r2SCAN molecular dynamics run on amorphous SiO2 with 4.1 Si-CH3 per nm², recoil ejection of CH3 from the surface, kick along the outward normal to the group CH3 as a whole, which has 1 C-Si bond to the surface and whose C lies 0.82 Å below the highest atom, 1.45 nm² cell at 0 K, one trajectory after a recoil of 4.993 eV (remark: a learned potential made the glass) finished: m(CH3) within the atomic spheres at t = 6.85 fs = 0.00 μ_B, m(CH3) within the atomic spheres at t = 14.71 fs = 0.00 μ_B, m(CH3) within the atomic spheres at t = 26.71 fs = 0.30 μ_B, m(CH3) within the atomic spheres at t = 43.21 fs = 0.40 μ_B